Calculated properties

Formula  Space group  Case  Theory  Remark  E_vac − E_CBM [eV]
2H-SiC  P63mc  (10-10) surface, 5.3 Å film, hydrogen-capped  PBE  -  1.7
lithium cadmium zinc phosphide (Li2CdZnP2)  R3m  (11-20) face, 4.2 Å thick film  WC  -  2.5
Pb2SeTe  Pmc2_1  (110) face, 15.9 Å thick film  PBE  -  4.1
ZnSiO3  C2/m  (100) face, 17.8 Å thick film  HSE06@PBE  -  4.6
Ga2NAs  R3m  (11-20) face, 7.1 Å thick film  r²SCAN  -  4.3
zinc cadmium selenide (ZnCd3Se4)  I-42m  ultrathin sheet, 2L  HSE06@PBE  -  4.2
CuPt-ordered GaAlAs2  R3m  (11-20) surface, 8.1 Å film  r²SCAN  -  4.0
PbO  P4/nmm  sheet, 1 layer  r2SCAN+rVV10  -  1.7
scandium tantalum oxide (ScTaO4)  I-4m2  (100) face, 3.9 Å thick film  PBE  -  3.2
W3S4Se2  Cm  ultrathin sheet, 1L nanosheet  RPBE  doubtful  3.9
tungsten molybdenum selenide (WMoSe4)  Pmma  ultrathin sheet, 2L  PBE+D3(BJ)  -  3.9
Ga3Al2As5  Cm  (010) surface, 8.1 Å film  PBE+D3  -  3.9